interstitial hydrogen close to the interface between Si$_3$N$_4$ and GaN(1$\bar{1}$00), 1.3 Å into the amorphous Si3N4 from interface 2, bonded to 1 N at charge +1, bonded to 1 Si at charge -1; r2SCAN meta-GGA (remark: one site in one model; one charge is only metastable; its depth differs with its charge; the same calculation in HSE06 missed its lab check); defect transition level (+1/-1) above E$_V$ of GaN: 3.15 eV